Computed values

Crystal, Space group, System, Theory, Remark, Transition level ε(2+/0) measured from the VBM [eV], Transition level ε(2+/0) measured down from the CBM [eV]
Cd3SeS2, Fdd2, Se vacancy, r2SCAN+rVV10 with HSE06 band edges, further charges may be stable, 1.01, 0.88